crystal  space group  system  theory  transition level above valence band (0/-1) [eV]  pressure coefficient of the transition level's height above the valence band (0/-1) [meV/GPa]  pressure coefficient of the transition level's depth below the conduction band (0/-1) [meV/GPa]
diamond cubic Si  Fd-3m  Zn on Si's site next to interstitial F, in its lowest form at each charge  DD-r²SCAN  0.42  0  -17